amorphous InGaZnO4 surface with 6.9 OH groups per nm², band of the bend of OH bonded to Ga (the lower in wavenumber of 2 such; one mode per cell) at the reacting site before the step O-H* + SiMe3(NMe2) → O-SiMe3* + HNMe2, 1.2 nm² per periodic cell / PBEsol (remark: such values missed their lab check in r2SCAN+rVV10; one small patch, and a learned potential made the glass) / harmonic wavenumber: 812 cm-1
hexagonal lanthanum oxide (space group No. 164), complex formed by a substitutional N impurity at the O site and a substitutional Ge impurity at the La site, charge 0, at a 4-fold site of O, C1 but nearly Cs symmetry, local vibrational mode: the 2nd highest of 2 found about its light atoms, mostly of atoms other than the defect's N / RPBE at r²SCAN's lattice (remark: its lab check passed, but had no case like this; may lie within the host's longitudinal optical band) / harmonic wavenumber: 545 cm-1
OH-terminated monoclinic ZrO2(001) (7.5 bridging OH nm⁻²), band of the bend of OH bonded to two Zr (the highest in wavenumber of 4 such; 4 modes per cell), 1.1 nm² per periodic cell / PBEsol (remark: such values missed their lab check in r2SCAN+rVV10) / harmonic wavenumber (intensity-weighted mean): 1050 cm-1
amorphous Al2O3 with 7.2 OH per nm², band of the bend of OH bonded to two Al (the 2nd highest in wavenumber of 4 such; one mode per cell) at the reacting site after the step O-H* + HfCl4 → O-HfCl3* + HCl, 1.1 nm² cell / PBEsol (remark: such values missed their lab check in r2SCAN+rVV10; one small patch, and a learned potential made the glass; other bonds also changed, which the equation doesn't show; the product may have lower forms) / harmonic wavenumber: 1087 cm-1
germanium, complex formed by a Li interstitial and a substitutional B dopant, at the measured lattice, charge 0, C3v symmetry, local vibrational mode: the 2nd highest of 4, 2-fold degenerate / PBEsol (remark: may depend on the cell's size and k-points) / harmonic wavenumber: 486 cm-1
low-cristobalite SiO2(101) (single-silanol coverage: 4.9 nm⁻²), band of the Si-O stretch of OH bonded to Si (mixed with the bend of OH bonded to Si; motion of the slab's own bonds; the lower in wavenumber of 2 such; one mode per cell) at the reacting site after the step Hf-O-H* + SiMe3(NMe2) → Hf-O-SiMe3* + HNMe2 (earlier: HfCl4 binds at O-H and loses Cl as HCl, then H2O replaces the grafted group's Cl with OH, releasing HCl (three times)), 1.6 nm² per periodic cell / r²SCAN+rVV10 (remark: such values missed their lab check in r2SCAN+rVV10; the product may have lower forms) / harmonic wavenumber: 898 cm-1
clean Si(001)-2×1, band of the symmetric C-H stretch of CH3 bonded to Ge (one mode per cell) at the reacting site after the step GeH3CH3(g) → GeH2CH3* + H* (at the two atoms of one dimer (bare Si and bare Si)), 2.4 nm² cell / r²SCAN+rVV10 (remark: the product may have lower forms) / harmonic wavenumber: 3026 cm-1 / anharmonic wavenumber (Morse estimate): 2898 cm-1 / harmonic wavenumber with D in place of H: 2169 cm-1
clean Ir(111), loss peak (mostly the C-H stretch of CH3 bonded to N; the 3rd highest in wavenumber of 3 such) in the infrared difference spectrum (after less before, reacting groups only, field normal to the surface, 20 cm-1 line width) of the step NMe2* + H* → HNMe2 (earlier: HNMe2 dissociates at a bond to H), 1.0 nm² per periodic cell / r²SCAN+rVV10 (remark: such values missed their lab check in r2SCAN+rVV10; the product may have lower forms) / harmonic wavenumber: 2826 cm-1
Si0.5Ge0.5(100)-(2×1):H (one H bonded to each dimer atom), band of the Ge-H stretch of GeH bonded to three Si (one mode per cell) at the reacting site before the step Si-H* + Hf(NEtMe)4 → Si-Hf(NEtMe)3* + HNEtMe, 1.2 nm² per periodic cell / rev-vdW-DF2 (remark: one random arrangement of the alloy) / harmonic wavenumber: 1979 cm-1
gallium arsenide, complex formed by a substitutional B impurity at the Ga site and an As antisite on the Ga site, charge +1, Cs symmetry, local vibrational mode: the highest of 3 / RPBE at r²SCAN's lattice / harmonic wavenumber (64-site cell, one k-point): 539 cm-1
hydroxylated monoclinic HfO2(001), with 7.6 bridging OH per nm², gain peak (mostly the O-H stretch of weakly hydrogen-bonded OH bonded to two Hf) in the infrared difference spectrum (after less before, reacting groups only, field normal to the surface, 20 cm-1 line width) of the step O-H* + MoO2Cl2 → O-MoO2Cl* + HCl, 1.1 nm² cell / r²SCAN+rVV10 (remark: such values missed their lab check in r2SCAN+rVV10; the product may have lower forms) / harmonic wavenumber: 3734 cm-1
cubic yttrium oxide (space group No. 206), complex formed by a substitutional Zr impurity at the Y site and a substitutional Si impurity at the Y site, charge 0, C1 symmetry, local vibrational mode: the highest of 3 / HSE06 at r²SCAN's lattice (remark: its lab check passed, but had no case like this) / harmonic wavenumber: 762 cm-1
GaN(10-10) slab with a single H adsorbed on every top-layer N and a single NH2 on every top-layer Ga, band of the N-H stretch of weakly hydrogen-bonded NH bonded to three Ga (one mode per cell) at the reacting site after the step N-H* + HfCl4 → N-HfCl3* + HCl, 1.0 nm² per periodic cell / PBEsol (remark: the product may have lower forms) / harmonic wavenumber: 3228 cm-1
clean Ru(0001), band of the antisymmetric deformation of CH3 bonded to Ga (4 modes per cell) at the reacting site after the step GaMe3 → GaMe2* + Me*, 1.0 nm² per periodic cell / r²SCAN+rVV10 (remark: such values missed their lab check in r2SCAN+rVV10; the product may have lower forms) / harmonic wavenumber (intensity-weighted mean): 1420 cm-1 / harmonic wavenumber with D in place of H: 1029 cm-1
clean Mo(110), band of the up-and-down vibration of H bonded to three Mo (mixed with the in-plane vibration of H bonded to three Mo; one mode per cell) at the reacting site after the step OH* → O* + H* (earlier: OH is adsorbed alone), 1.1 nm² per periodic cell / rev-vdW-DF2 (remark: such values missed their lab check in r2SCAN+rVV10; the product may have lower forms) / harmonic wavenumber: 1159 cm-1
aluminum arsenide, complex formed by a H interstitial and a substitutional Be impurity at the Al site, charge 0, C3v symmetry, local vibrational mode: the 3rd highest of 5, a bend or wag of H across its bonds to As and Be, 2-fold degenerate / r2SCAN (remark: may lie within the host's longitudinal optical band) / harmonic wavenumber: 424 cm-1 / harmonic wavenumber (64-site cell, one k-point): 416 cm-1
alpha-calcium fluoride, complex formed by a H interstitial and a Ca vacancy, charge -1, C2v symmetry, local vibrational mode: the highest of 4, a bend or wag of H across its bonds to F and F / HSE06 at r²SCAN's lattice / harmonic wavenumber (72-site cell, one k-point): 1443 cm-1
wurtzite ZnO (space group P63mc), Si on Zn's site next to a vacancy of Zn, charge 0, C1 symmetry, local vibrational mode: the 2nd highest of 5 found about its light atoms, mainly a stretch of O-Si / PBEsol at r²SCAN's lattice (remark: its lab check passed, but had no case like this; further local modes may be missing) / harmonic wavenumber: 788 cm-1
clean Ni(111), band of the symmetric Ni-Mo stretch of Mo bonded to Cl, three Ni and two O (mixed with the motion of the slab's own bonds; one mode per cell) at the reacting site after the step MoO2Cl2 → MoO2Cl* + Cl*, 0.8 nm² per periodic cell / r²SCAN+rVV10 (remark: such values missed their lab check in r2SCAN+rVV10; the product may have lower forms) / harmonic wavenumber: 304 cm-1
gallium phosphide, complex formed by a H interstitial and a H interstitial, charge 0, D2d symmetry, local vibrational mode: the highest of 3, mainly a stretch of H-H / PBEsol at r²SCAN's lattice / harmonic wavenumber (64-site cell, one k-point): 3801 cm-1
β-Si3N4(0001) with 6.0 NH2/nm² and 6.0 NH/nm², band of the C-C stretch of CH2 bonded to C and Si (mixed with the rock of CH3 bonded to C; the higher in wavenumber of 2 such; one mode per cell) at the reacting site after the step N-H* + Si(nPr)(OMe)3 → N-Si(nPr)(OMe)2* + MeOH, 1.5 nm² per periodic cell / PBEsol (remark: such values missed their lab check in r2SCAN+rVV10; the product may have lower forms) / harmonic wavenumber: 1064 cm-1
bixbyite scandium oxide, complex formed by a H interstitial and a substitutional Al impurity at the Sc site, charge +1, C1 symmetry, local vibrational mode: the 3rd highest of 3, a bend or wag of H across its bond to O / HSE06 at r²SCAN's lattice / harmonic wavenumber: 888 cm-1
ordered Hf0.5Zr0.5O2 (space group No. 7), complex formed by a substitutional W impurity at the Hf site and a substitutional N impurity at the O site, polar orthorhombic phase, Hf and Zr in alternate (001) planes, charge +3, at a 3-fold site of O, C1 symmetry, local vibrational mode: the 2nd highest of 2 / r2SCAN (remark: its lab check passed, but had no case like this; the structure may be metastable in r2SCAN; may lie within the host's longitudinal optical band) / harmonic wavenumber: 830 cm-1 / harmonic wavenumber (¹⁵N in place of ¹⁴N at the defect's N): 816 cm-1 / harmonic wavenumber (¹⁸O in place of ¹⁶O at an O 1.46 Å from the defect's N): 808 cm-1
β-gallium oxide (space group No. 12), complex formed by a H interstitial and a substitutional Zr impurity at the Ga site, charge 0, at a 6-fold site of Ga, Cs symmetry, local vibrational mode: the highest of 3 / HSE06 at r²SCAN's lattice / harmonic wavenumber (80-site cell, one k-point): 1511 cm-1